Simulation summary

Ga$_{2}$O$_{4}$Sr in #14; HSE06; net magnetization 0.0 Bohr magnetons per atom
Ga2SnO4 in Ama2; HSE06; net magnetization 0.0 Bohr magnetons per atom
InS$_{4}$Sc$_{2}$ in #5; r2SCAN; net magnetization 0.0 Bohr magnetons per atom
Al$_{4}$C$_{4}$Si in #62; r2SCAN+rVV10; net magnetization 0.0 Bohr magnetons per atom
LaNiP in #194; r2SCAN; net magnetization 0.0 Bohr magnetons per atom
BN$_{3}$Ti$_{4}$ in #63; r2SCAN; net magnetization 0.0 Bohr magnetons per atom
MnSbO4 in P21/c; r2SCAN (remark: the magnetic order is undecided); net magnetization 0.7 Bohr magnetons per atom
PbGeTeO6 in P312; r2SCAN; net magnetization 0.0 Bohr magnetons per atom
LiO$_{4}$RhTi in #74; HSE06; net magnetization 0.0 Bohr magnetons per atom
AlHfNTi$_{2}$ in #63; r2SCAN; net magnetization 0.0 Bohr magnetons per atom
Sn$_{5}$Sr$_{3}$ in #63; r2SCAN; net magnetization 0.0 Bohr magnetons per atom
CCr$_{4}$Ga$_{2}$N in #164; r2SCAN; net magnetization 0.0 Bohr magnetons per atom
CoMn$_{3}$ in #63; r2SCAN; net magnetization 1.1 Bohr magnetons per atom
NdAl3(BO3)4 in R32; r2SCANh (remark: 4f moments left out); net magnetization 0.0 Bohr magnetons per atom
CdLi$_{3}$ in #139; r2SCAN; net magnetization 0.0 Bohr magnetons per atom
Rh2Zn3 in P4/m; r2SCAN; net magnetization 0.0 Bohr magnetons per atom
Re$_{3}$S$_{6}$Tl$_{2}$ in #15; r2SCAN+rVV10; net magnetization 0.0 Bohr magnetons per atom
AuLiTh in #129; r2SCAN; net magnetization 0.0 Bohr magnetons per atom
L12 Pt$_{3}$Sc; revTPSS; net magnetization 0.0 Bohr magnetons per atom
Ce$_{2}$Rb$_{2}$S$_{5}$ in #64; r2SCAN+rVV10; net magnetization 0.0 Bohr magnetons per atom
MnO$_{6}$Si$_{2}$ in #136; r2SCAN+U; net magnetization 0.0 Bohr magnetons per atom
Li2ZnMnF6 in R3; r2SCAN (remark: the magnetic order is undecided); net magnetization 0.0 Bohr magnetons per atom
CaNiIn4 in Cmcm; r2SCAN+rVV10; net magnetization 0.0 Bohr magnetons per atom
K2LiNbSe4 in Fddd; r2SCAN+rVV10; net magnetization 0.0 Bohr magnetons per atom